| crystal | space group | case | functional | remark | result | observed |
|---|---|---|---|---|---|---|
| Al4 Co6 Ta1 Ti1 | Pmm2, No. 25 | (001) plane strained biaxially by -1.5% | DFT-PBE | - | lattice constant a 2.904 Å; lattice constant b 5.733 Å; lattice constant c 8.870 Å; density 7.763 g/cm³; mean distance to the nearest neighbour 2.508 Å; shortest distance from Ta to its first shell of neighbours 2.531 Å | - |
| HgZn3S4 | P-4m2 | +2.4% biaxial strain in the (001) plane, other dimensions held | DFT (r2SCAN) | - | energy relative to the unstrained cell 11.17 meV/atom; mean in-plane stress, positive in tension 3.365 GPa | - |
| yttrium dicarbide (YC2) | P6/mmm, No. 191 | same cell size and shape as YB2 | rSCAN | doubtful | mean Fermi velocity 7.107 10⁵ m/s | - |
| Hg2 Se1 Te1 | P3m1, No. 156 | - | DFT-PBE | - | lowest optical phonon at the zone centre (negative if imaginary) 18.30 cm⁻¹ | - |
| Al1 In1 N2 | Cm, No. 8 | (001) plane strained biaxially by +0.75% | DFT (r2SCAN) | - | volume 12.9 Å³ per atom | - |
| Cd1 Mg1 Te4 Zn2 | P-4m2, No. 115 | - | hybrid DFT (HSE06) | - | calculated smallest direct gap 2.059 eV | - |
| S8 Ta1 V1 W2 | Pmm2, No. 25 | same cell size and shape as TaNbW2S8 | DFT (LDA) | - | density of states within about 0.4 eV of the Fermi level 0.369 states/eV per atom; spin polarisation near the Fermi level -2.53 %; largest spin moment on one atom 0.180 μB | - |
| Re1 Se4 V1 | P-6m2, No. 187 | - | vdW-DF2 | - | density of states within about 0.2 eV of the Fermi level 0.707 states/eV per atom; spin polarisation near the Fermi level -19.10 %; largest spin moment on one atom 0.795 μB | - |
| Al2 Ni5 Pt1 | R-3m, No. 166 | - | DFT-PBE | - | formation energy -0.41 eV per atom | - |
| Ge3 N8 Si3 | P-6, No. 174 | (0001) plane strained biaxially by +2.4% | PBE0@PBE | - | calculated smallest direct gap 4.598 eV | - |
| Ag1 Al4 Cu2 Ni1 | Pmmm, No. 47 | (001) plane strained biaxially by +3% | DFT-PBE | - | volume 14.0 Å³ per atom | - |
| Pb2 Se1 Te2 Zn1 | I4mm, No. 107 | - | PET-OMat-S (machine-learned potential) | - | formation energy -0.33 eV per atom | - |
| La3YO6 | Cm | -2% biaxial strain in the (001) plane | DFT-PBEsol | - | calculated band gap 3.76 eV | - |
| Nb1 S1 Se1 | P-3m1, No. 164 | - | DFT (r2SCAN) | - | density of states within about 0.2 eV of the Fermi level 0.878 states/eV per atom | - |
| Au2 Ba2 C1 S1 | P-6m2, No. 187 | - | DFT (r2SCAN) | - | density 8.262 g/cm³; mean distance to the nearest neighbour 2.714 Å; lattice constant a 4.309 Å; lattice constant c 8.907 Å; mean distance from the Au site to its 3 nearest neighbours 2.488 Å | - |
| Mg1 S2 Se2 Zn3 | Pm, No. 6 | shear strain of +3.6% between the [001] and [100] directions | DFT-PBEsol | - | calculated smallest direct gap 1.476 eV | - |
| Al2 As3 Ga1 In1 N1 | Amm2, No. 38 | - | DFT-PBEsol | - | density 4.856 g/cm³; mean distance to the nearest neighbour 2.246 Å; lattice constant a 3.903 Å; lattice constant b 7.913 Å; lattice constant c 10.57 Å; mean distance from the N site to its 4 nearest neighbours 2.098 Å | - |
| As7 Ga7 In1 P1 | Cm, No. 8 | (001) plane strained biaxially by +2% | MACE-MPA-0+D3(BJ) (machine-learned potential) | - | volume 23.8 Å³ per atom | - |
| CuAu-ordered InGaSb2 | P-4m2 | +0.8% uniaxial strain along [100] | PET-OMat-S (machine-learned potential) | - | lowest optical phonon at the zone centre (negative if imaginary) 40.16 cm⁻¹ | - |
| Pb4SeTe3 | R-3m | - | DFT (LDA) | - | volume 31.3 Å³ per atom | - |
| Bi1 Li2 Nb1 O6 | R3, No. 146 | - | PW91 | - | calculated band gap 1.44 eV | - |
| bismuth oxytelluride (Bi2O2Te) | I4/mmm, No. 139 | - | PET-OMAD-S (machine-learned potential) | - | volume 19.8 Å³ per atom | - |
| hafnium titanate (HfTiO4) | Pmc21, No. 26 | (100) plane strained biaxially by +1.5% | r2SCAN+D3(BJ)-ATM | - | mean electronic relative permittivity 3.428; long-wavelength refractive index (mean over directions) 1.851 | HfTiO4 (orthorhombic, Pbcn): refractive index 2.08 (film, at 550 nm, as deposited, XPS Hf:Ti 0.48:0.52) |
| Mg1 O6 Zn5 | R3, No. 146 | (0001) plane strained biaxially by +2% | MACE-MPA-0 (machine-learned potential) | - | volume 12.6 Å³ per atom | - |